According to LAK on r²SCAN geometries, BP (F-43m) with O on 3.12% of the P sites (1.3×10²¹ cm⁻³) (periodic array of neutral dopants, at the undoped r2SCAN lattice, site symmetry 3m, no spin-orbit coupling) (remark: not checked against measurements) has an rms electron–defect scattering matrix element of the dopant multiplied by supercell volume Ω, for q = 0.69 Å⁻¹ at 0.04 eV from the conduction band edge of 94 eV Å³. At the ωB97X-D3(BJ) level, the formation of MoH(CH2CHCHCH2)2(NH2) from Mo(CH2CHCHCH2)2 and NH3 by gas-phase oxidative addition shows a Hirshfeld atomic charge q(Mo) in the product of 0.54 e.